Computed values

Mn3Ni3AsP2 [P-6], -2.4% (0001) biaxial strain by PBEsol => unit-cell parameter a 5.743 Å, lattice parameter c 3.516 Å, crystallographic density Dx 7.900 g/cm³, mean nearest-neighbor separation 2.227 Å, shortest As–neighbor distance in the first coordination shell 2.227 Å, largest As–ligand distance in the first coordination shell 2.227 Å
ordered Si0.5Ge0.5 [P3m1] by PET-MAD-S 1.6 (machine-learned potential) => mean atomic volume 21.4 Å3/atom
Rb2LiInCl6 [P4/mmm] by PET-OMat-S (machine-learned potential) => bulk elastic modulus 18 GPa
In2AlAs3 [I-4m2] by PET-MAD-S 1.6 (machine-learned potential) => elastic stiffness c44 40.48 GPa, ν_VRH 0.288, Vickers hardness (empirical model) 4.523 GPa, longitudinal sound velocity vl (polycrystalline) 4.469 km/s, aggregate shear-wave velocity VS 2.438 km/s, ΘD (elastic) 271.8 K
In2GaP2As [P3m1] by PBE => calculated bandgap energy 0.00 eV
ordered Sb2Se1.5Te1.5, two-dimensional crystal, +3% equibiaxial in-plane strain by rSCAN => EA 5.25 eV
half-Heusler ZrPdSn, -1.5% (111) biaxial strain by MACE-MPA-0 (machine-learned potential) (remark: without LO-TO splitting) => highest-frequency Γ mode without LO–TO splitting 186 cm⁻¹
TaNbC [P3m1], under biaxial strain of +4.5% in the (10-10) plane, other dimensions fixed by LDA (remark: doubtful: the k-mesh, or the interpolation on it, may be too coarse) => D(E) averaged from about 0.2 eV below to about 0.2 eV above EF 0.287 states/eV per atom